DFT results

An O atom (neighbours Zn at 1.98 Å (which has 4 O), Zn at 1.99 Å (5 O), In at 2.13 Å (5 O), In at 2.14 Å (5 O)) in amorphous 10:1:1 indium-gallium-zinc oxide (quenched structure 4, no defects, broadening of 1 eV, energy axis shifted so the ZnO peak matches experiment) was studied in LAK with a full core hole on r²SCAN geometries (remark: such values missed their lab check; a learned potential made the glass), where its X-ray absorption onset E_onset at the O K edge (0.25 Mb criterion) equals 531.67 eV, its centre of gravity of the oxygen K-edge X-ray absorption spectrum over 528–548 eV equals 538.80 eV, its 1st peak energy in O K-XANES (of 3 peaks) equals 534.5 eV, its absorption peak position E_peak at the O K edge (peak 2 of 3) equals 538.8 eV and its energy position of peak 3 of 3 in the O K-edge absorption spectrum equals 543.3 eV. An O atom (neighbours Ga at 1.92 Å (which has 5 O), Zn at 1.92 Å (3 O), Zn at 1.97 Å (4 O); 3.32 Å from the defect) at an O vacancy (charge 0; the missing O was bonded to 1 In, 1 Ga and 2 Zn; nearest metals Ga at 1.8 Å, In at 2.3 Å, Zn at 2.5 Å, Zn at 2.5 Å and Zn at 3.2 Å) in glassy InGaZnO₄ (broadening of 1 eV, energy axis shifted so the ZnO peak matches experiment) was studied in r²SCAN with a full core hole (remark: such values missed their lab check; a learned potential made the glass), where its X-ray absorption onset E_onset at the O K edge (0.25 Mb criterion) equals 531.82 eV, its centre of gravity of the oxygen K-edge X-ray absorption spectrum over 528–548 eV equals 538.42 eV, its 1st peak energy in O K-XANES (of 2 peaks) equals 534.0 eV and its absorption peak position E_peak at the O K edge (peak 2 of 2) equals 540.6 eV. An O atom (of a hydroxyl; neighbours In at 2.10 Å (which has 4 O), In at 2.13 Å (5 O); H at 0.983 Å; 0.98 Å from the defect) at interstitial H (charge +1; as a hydroxyl; nearest metals In at 2.7 Å, In at 2.8 Å, In at 3.1 Å, In at 3.2 Å and In at 3.2 Å) in amorphous In2O3 (1 eV broadening, energy scale calibrated to ZnO's measured peak) was studied in r²SCAN with a full core hole (remark: such values missed their lab check; a learned potential made the glass; includes a lasting rearrangement of the glass), where its X-ray absorption onset E_onset at the O K edge (0.25 Mb criterion) equals 532.98 eV, its centre of gravity of the oxygen K-edge X-ray absorption spectrum over 528–548 eV equals 539.22 eV, its 1st peak energy in O K-XANES (of 3 peaks) equals 534.3 eV, its absorption peak position E_peak at the O K edge (peak 2 of 3) equals 537.6 eV and its energy position of peak 3 of 3 in the O K-edge absorption spectrum equals 541.5 eV. Within r²SCAN with half a core hole, an O atom (neighbours In at 2.03 Å (which has 6 O), In at 2.08 Å (6 O), Zn at 2.11 Å (5 O), In at 2.27 Å (6 O)) in amorphous 5:1:3 indium-gallium-zinc oxide (quenched structure 2, no defects, broadening of 1 eV, energy axis shifted so the ZnO peak matches experiment) (remark: such values missed their lab check; a learned potential made the glass) is found to have a X-ray absorption onset E_onset at the O K edge (0.25 Mb criterion) of 531.44 eV, a centre of gravity of the oxygen K-edge X-ray absorption spectrum over 528–548 eV of 538.64 eV, a 1st peak energy in O K-XANES (of 3 peaks) of 533.3 eV, an absorption peak position E_peak at the O K edge (peak 2 of 3) of 535.9 eV and an energy position of peak 3 of 3 in the O K-edge absorption spectrum of 542.3 eV. An O atom (neighbours Ga at 1.93 Å (which has 4 O), Zn at 2.00 Å (4 O), Zn at 2.00 Å (4 O), In at 2.51 Å (5 O); 2.87 Å from the defect) at an O vacancy (charge +2; the missing O was bonded to 1 In and 2 Zn; nearest metals In at 2.3 Å, Zn at 2.6 Å, Zn at 2.9 Å, Zn at 2.9 Å and Zn at 3.1 Å) in amorphous 1:3:6 indium-gallium-zinc oxide (broadening of 1 eV, energy axis shifted so the ZnO peak matches experiment) was studied in LAK with a full core hole on r²SCAN geometries (remark: such values missed their lab check; a learned potential made the glass), where its X-ray absorption onset E_onset at the O K edge (0.25 Mb criterion) equals 531.69 eV, its centre of gravity of the oxygen K-edge X-ray absorption spectrum over 528–548 eV equals 538.09 eV, its 1st peak energy in O K-XANES (of 2 peaks) equals 535.8 eV and its absorption peak position E_peak at the O K edge (peak 2 of 2) equals 541.4 eV. An O atom (neighbours Zn at 1.89 Å (which has 4 O), Zn at 1.99 Å (5 O), In at 2.15 Å (5 O), In at 2.39 Å (4 O); 3.57 Å from the defect) at an O vacancy (charge 0; the missing O was bonded to 2 In and 1 Ga; nearest metals In at 1.7 Å, In at 1.9 Å, Ga at 2.3 Å, In at 3.3 Å and In at 3.7 Å) in amorphous 3:1:2 indium-gallium-zinc oxide (broadening of 1 eV, energy axis shifted so the ZnO peak matches experiment) was studied in r²SCAN with half a core hole (remark: such values missed their lab check; a learned potential made the glass; it may ionize in a larger cell), where its X-ray absorption onset E_onset at the O K edge (0.25 Mb criterion) equals 531.38 eV, its centre of gravity of the oxygen K-edge X-ray absorption spectrum over 528–548 eV equals 538.62 eV, its 1st peak energy in O K-XANES (of 4 peaks) equals 533.8 eV, its absorption peak position E_peak at the O K edge (peak 2 of 4) equals 538.1 eV, its energy position of peak 3 of 4 in the O K-edge absorption spectrum equals 540.4 eV and its O K-edge XANES peak energy (peak 4 of 4) equals 547.2 eV. An O atom (neighbours Zn at 1.87 Å (which has 4 O), Zn at 1.89 Å (4 O), Zn at 1.89 Å (5 O); 1.98 Å from the defect) at an O vacancy (charge +2; the missing O was bonded to 1 Ga and 3 Zn; nearest metals Zn at 1.8 Å, Zn at 2.3 Å, Zn at 2.3 Å, Ga at 2.3 Å and Ga at 3.2 Å) in amorphous 1:1:4 indium-gallium-zinc oxide (broadening of 1 eV, energy axis shifted so the ZnO peak matches experiment) was studied in LAK with a full core hole on r²SCAN geometries (remark: such values missed their lab check; a learned potential made the glass; includes a lasting rearrangement of the glass), where its X-ray absorption onset E_onset at the O K edge (0.25 Mb criterion) equals 531.37 eV, its centre of gravity of the oxygen K-edge X-ray absorption spectrum over 528–548 eV equals 538.32 eV, its 1st peak energy in O K-XANES (of 3 peaks) equals 535.3 eV, its absorption peak position E_peak at the O K edge (peak 2 of 3) equals 542.8 eV and its energy position of peak 3 of 3 in the O K-edge absorption spectrum equals 546.4 eV. An O atom (of a hydroxyl; neighbours Zn at 1.98 Å (which has 4 O), Zn at 2.09 Å (4 O), Zn at 2.13 Å (5 O); H at 1.026 Å; 1.03 Å from the defect) at interstitial H (charge +1; as a hydroxyl; nearest metals Zn at 2.3 Å, Zn at 2.3 Å, Zn at 2.5 Å, Zn at 2.5 Å and In at 2.6 Å) in a-In-Zn-O (cation ratio In:Zn = 1:3) (broadening of 1 eV, energy axis shifted so the ZnO peak matches experiment) was studied in LAK with a full core hole on r²SCAN geometries (remark: such values missed their lab check; a learned potential made the glass), where its X-ray absorption onset E_onset at the O K edge (0.25 Mb criterion) equals 533.55 eV, its centre of gravity of the oxygen K-edge X-ray absorption spectrum over 528–548 eV equals 539.38 eV and its O K-edge XAS peak position (only peak) equals 539.6 eV. Within r²SCAN with half a core hole, an O atom (of a hydroxyl; neighbours Ga at 1.96 Å (which has 5 O), In at 2.09 Å (6 O); H at 1.008 Å; 1.01 Å from the defect) at interstitial H (charge +1; as a hydroxyl; nearest metals Ga at 2.5 Å, Ga at 2.7 Å, In at 2.7 Å, In at 2.7 Å and Ga at 2.8 Å) in a-In-Ga-O (cation ratio In:Ga = 1:1) (broadening of 1 eV, energy axis shifted so the ZnO peak matches experiment) (remark: such values missed their lab check; a learned potential made the glass) is found to have a X-ray absorption onset E_onset at the O K edge (0.25 Mb criterion) of 533.25 eV, a centre of gravity of the oxygen K-edge X-ray absorption spectrum over 528–548 eV of 540.34 eV, a 1st peak energy in O K-XANES (of 2 peaks) of 535.1 eV and an absorption peak position E_peak at the O K edge (peak 2 of 2) of 541.1 eV. Within LAK with a full core hole on r²SCAN geometries, an O atom (of a hydroxyl; neighbours Ga at 1.88 Å (which has 4 O), Ga at 1.99 Å (5 O); H at 0.983 Å; 0.98 Å from the defect) at interstitial H (charge +1; as a hydroxyl; nearest metals Ga at 2.4 Å, Ga at 2.5 Å, Ga at 2.7 Å, Ga at 3.1 Å and Ga at 3.3 Å) in glassy Ga₂O₃ (broadening of 1 eV, energy axis shifted so the ZnO peak matches experiment) (remark: such values missed their lab check; a learned potential made the glass; includes a lasting rearrangement of the glass) is found to have a X-ray absorption onset E_onset at the O K edge (0.25 Mb criterion) of 534.21 eV, a centre of gravity of the oxygen K-edge X-ray absorption spectrum over 528–548 eV of 539.70 eV, a 1st peak energy in O K-XANES (of 3 peaks) of 536.6 eV, an absorption peak position E_peak at the O K edge (peak 2 of 3) of 539.0 eV and an energy position of peak 3 of 3 in the O K-edge absorption spectrum of 542.5 eV. Within LAK with a full core hole on r²SCAN geometries, an O atom (neighbours Zn at 2.03 Å (which has 4 O), Zn at 2.11 Å (4 O), In at 2.11 Å (6 O), In at 2.32 Å (6 O)) in amorphous In-Ga-Zn oxide (In:Ga:Zn = 1:1:2) (defect-free, quenched sample 4, 1 eV broadening, energy scale calibrated to ZnO's measured peak) (remark: such values missed their lab check; a learned potential made the glass) is found to have a X-ray absorption onset E_onset at the O K edge (0.25 Mb criterion) of 531.45 eV, a centre of gravity of the oxygen K-edge X-ray absorption spectrum over 528–548 eV of 538.07 eV, a 1st peak energy in O K-XANES (of 4 peaks) of 533.4 eV, an absorption peak position E_peak at the O K edge (peak 2 of 4) of 536.9 eV, an energy position of peak 3 of 4 in the O K-edge absorption spectrum of 540.1 eV and an O K-edge XANES peak energy (peak 4 of 4) of 545.5 eV. Within r²SCAN with a full core hole, an O atom (neighbours Ga at 2.01 Å (which has 5 O), In at 2.20 Å (5 O), In at 2.20 Å (5 O), In at 2.27 Å (5 O)) in amorphous 3:1:1 indium-gallium-zinc oxide (quenched structure 3, no defects, broadening of 1 eV, energy axis shifted so the ZnO peak matches experiment) (remark: such values missed their lab check; a learned potential made the glass) is found to have a X-ray absorption onset E_onset at the O K edge (0.25 Mb criterion) of 531.74 eV, a centre of gravity of the oxygen K-edge X-ray absorption spectrum over 528–548 eV of 538.51 eV, a 1st peak energy in O K-XANES (of 3 peaks) of 533.2 eV, an absorption peak position E_peak at the O K edge (peak 2 of 3) of 539.1 eV and an energy position of peak 3 of 3 in the O K-edge absorption spectrum of 544.1 eV. Within r²SCAN with a full core hole, an O atom (of a hydroxyl; neighbours Ga at 1.89 Å (which has 4 O), Zn at 2.15 Å (5 O); H at 0.967 Å; 0.97 Å from the defect) at interstitial H (charge +1; as a hydroxyl; nearest metals Ga at 2.3 Å, Zn at 2.6 Å, Ga at 2.9 Å, In at 3.1 Å and Ga at 3.2 Å) in amorphous 2:2:1 indium-gallium-zinc oxide (broadening of 1 eV, energy axis shifted so the ZnO peak matches experiment) (remark: such values missed their lab check; a learned potential made the glass; includes a lasting rearrangement of the glass) is found to have a X-ray absorption onset E_onset at the O K edge (0.25 Mb criterion) of 533.34 eV, a centre of gravity of the oxygen K-edge X-ray absorption spectrum over 528–548 eV of 539.26 eV, a 1st peak energy in O K-XANES (of 2 peaks) of 535.9 eV and an absorption peak position E_peak at the O K edge (peak 2 of 2) of 539.5 eV. Within r²SCAN with half a core hole, an O atom (neighbours Zn at 1.95 Å (which has 4 O), Ga at 1.99 Å (5 O), In at 2.10 Å (5 O)) in amorphous 4:2:3 indium-gallium-zinc oxide (quenched structure 2, no defects, broadening of 1 eV, energy axis shifted so the ZnO peak matches experiment) (remark: such values missed their lab check; a learned potential made the glass) is found to have a X-ray absorption onset E_onset at the O K edge (0.25 Mb criterion) of 531.03 eV, a centre of gravity of the oxygen K-edge X-ray absorption spectrum over 528–548 eV of 538.46 eV, a 1st peak energy in O K-XANES (of 4 peaks) of 536.6 eV, an absorption peak position E_peak at the O K edge (peak 2 of 4) of 539.1 eV, an energy position of peak 3 of 4 in the O K-edge absorption spectrum of 543.4 eV and an O K-edge XANES peak energy (peak 4 of 4) of 546.4 eV. Within r²SCAN with half a core hole, an O atom (neighbours In at 2.06 Å (which has 5 O), In at 2.09 Å (5 O), In at 2.11 Å (5 O)) in amorphous 4:1:1 indium-gallium-zinc oxide (quenched structure 1, no defects, broadening of 1 eV, energy axis shifted so the ZnO peak matches experiment) (remark: such values missed their lab check; a learned potential made the glass) is found to have a X-ray absorption onset E_onset at the O K edge (0.25 Mb criterion) of 530.90 eV, a centre of gravity of the oxygen K-edge X-ray absorption spectrum over 528–548 eV of 538.42 eV, a 1st peak energy in O K-XANES (of 3 peaks) of 533.3 eV, an absorption peak position E_peak at the O K edge (peak 2 of 3) of 539.1 eV and an energy position of peak 3 of 3 in the O K-edge absorption spectrum of 543.4 eV. Within r²SCAN with a full core hole, an O atom (neighbours Zn at 1.92 Å (which has 4 O), Zn at 1.95 Å (5 O), Zn at 1.98 Å (4 O), In at 2.09 Å (5 O)) in amorphous In-Zn oxide (In:Zn = 1:1) (defect-free, quenched sample 3, 1 eV broadening, energy scale calibrated to ZnO's measured peak) (remark: such values missed their lab check; a learned potential made the glass) is found to have a X-ray absorption onset E_onset at the O K edge (0.25 Mb criterion) of 532.35 eV, a centre of gravity of the oxygen K-edge X-ray absorption spectrum over 528–548 eV of 538.75 eV and an O K-edge XAS peak position (only peak) of 536.6 eV. An O atom (neighbours Ga at 1.80 Å (which has 4 O), Zn at 1.91 Å (4 O), Zn at 1.94 Å (4 O); 3.54 Å from the defect) at an O vacancy (charge +2; the missing O was bonded to 1 In and 3 Zn; nearest metals Zn at 1.8 Å, Zn at 2.7 Å, In at 3.1 Å, Zn at 3.5 Å and Ga at 3.6 Å) in amorphous In-Ga-Zn oxide (In:Ga:Zn = 2:1:2) (1 eV broadening, energy scale calibrated to ZnO's measured peak) was studied in LAK with a full core hole on r²SCAN geometries (remark: such values missed their lab check; a learned potential made the glass; includes a lasting rearrangement of the glass), where its X-ray absorption onset E_onset at the O K edge (0.25 Mb criterion) equals 531.93 eV, its centre of gravity of the oxygen K-edge X-ray absorption spectrum over 528–548 eV equals 538.59 eV, its 1st peak energy in O K-XANES (of 3 peaks) equals 534.7 eV, its absorption peak position E_peak at the O K edge (peak 2 of 3) equals 535.9 eV and its energy position of peak 3 of 3 in the O K-edge absorption spectrum equals 542.1 eV. An O atom (of a hydroxyl; neighbours In at 2.15 Å (which has 6 O), In at 2.19 Å (6 O), In at 2.37 Å (5 O); H at 0.971 Å; 0.97 Å from the defect) at interstitial H (charge +1; as a hydroxyl; nearest metals In at 2.6 Å, In at 2.6 Å, In at 2.7 Å, In at 2.8 Å and Zn at 3.5 Å) in amorphous 5:1:6 indium-gallium-zinc oxide (broadening of 1 eV, energy axis shifted so the ZnO peak matches experiment) was studied in LAK with a full core hole on r²SCAN geometries (remark: such values missed their lab check; a learned potential made the glass; includes a lasting rearrangement of the glass), where its X-ray absorption onset E_onset at the O K edge (0.25 Mb criterion) equals 533.16 eV, its centre of gravity of the oxygen K-edge X-ray absorption spectrum over 528–548 eV equals 539.25 eV, its 1st peak energy in O K-XANES (of 3 peaks) equals 535.5 eV, its absorption peak position E_peak at the O K edge (peak 2 of 3) equals 539.8 eV and its energy position of peak 3 of 3 in the O K-edge absorption spectrum equals 543.4 eV. A hydroxyl's O at interstitial H (charge +1) in amorphous 1:2:1 indium-gallium-zinc oxide was studied in r²SCAN with half a core hole (remark: such values missed their lab check; a learned potential made the glass; some sites include a lasting rearrangement of the glass), where its mean O K-edge absorption onset over 15 sites (cross-section threshold 0.25 Mb, 1 eV broadening, calibrated to the measured ZnO peak) equals 533.89 eV, its photon energy at which the O K-edge absorption cross-section rises to 0.25 Mb (lowest of 15 sites, 1 eV broadening, calibrated on the experimental ZnO peak) equals 533.15 eV, its upper end of the range of oxygen K-edge onsets across 15 sites (defined at 0.25 Mb, 1 eV spectral broadening, energy axis calibrated with the measured ZnO peak) equals 534.75 eV, its standard deviation (1σ) of the O K-edge absorption onset over 15 sites equals 0.55 eV, its intensity-weighted mean energy of O K-edge absorption in the 528–548 eV range, averaged over 15 sites, with spectra broadened by 1 eV and calibrated to the measured peak of ZnO equals 540.23 eV and its normalized first moment of the O K-edge XAS over 528–548 eV (1 eV broadening, energy axis aligned to the experimental ZnO peak, lowest of 15 sites) equals 539.66 eV. Within r²SCAN with a full core hole, an O atom (neighbours Ga at 1.85 Å (which has 4 O), Ga at 1.87 Å (4 O), Zn at 2.14 Å (3 O), Zn at 2.31 Å (4 O); 2.53 Å from the defect) at an O vacancy (charge 0; the missing O was bonded to 1 Ga and 3 Zn; nearest metals Zn at 1.4 Å, Ga at 1.6 Å, Zn at 2.0 Å, Zn at 2.0 Å and Ga at 3.1 Å) in amorphous 1:3:2 indium-gallium-zinc oxide (broadening of 1 eV, energy axis shifted so the ZnO peak matches experiment) (remark: such values missed their lab check; a learned potential made the glass) is found to have a X-ray absorption onset E_onset at the O K edge (0.25 Mb criterion) of 532.86 eV, a centre of gravity of the oxygen K-edge X-ray absorption spectrum over 528–548 eV of 538.46 eV, a 1st peak energy in O K-XANES (of 2 peaks) of 535.3 eV and an absorption peak position E_peak at the O K edge (peak 2 of 2) of 546.9 eV. An O atom (neighbours Ga at 1.88 Å (which has 4 O), Ga at 1.91 Å (4 O), In at 2.19 Å (5 O), In at 2.55 Å (6 O); 2.25 Å from the defect) at an O vacancy (charge +2; the missing O was bonded to 4 In and 1 Ga; nearest metals Ga at 2.2 Å, In at 2.2 Å, In at 2.4 Å, In at 2.5 Å and In at 2.6 Å) in a-In-Ga-O (cation ratio In:Ga = 3:1) (broadening of 1 eV, energy axis shifted so the ZnO peak matches experiment) was studied in r²SCAN with a full core hole (remark: such values missed their lab check; a learned potential made the glass; includes a lasting rearrangement of the glass), where its X-ray absorption onset E_onset at the O K edge (0.25 Mb criterion) equals 532.43 eV, its centre of gravity of the oxygen K-edge X-ray absorption spectrum over 528–548 eV equals 538.49 eV, its 1st peak energy in O K-XANES (of 2 peaks) equals 534.2 eV and its absorption peak position E_peak at the O K edge (peak 2 of 2) equals 538.7 eV.